DFT results

r2SCAN+rVV10 gives monoclinic K3Bi2TiTe6 (space group C2/m, no. 12) a ΔHf of -0.82 eV per atom. r²SCAN gives orthorhombic FeNi3 (space group Pmmn, no. 59) a ΔHf of -0.09 eV per atom. r2SCAN+rVV10 gives orthorhombic GdCuSnTe3 (space group Cmcm, no. 63) a ΔHf of -0.75 eV per atom. r²SCAN gives rhombohedral Zr2PTe (space group R3m, no. 160) a ΔHf of -1.30 eV per atom.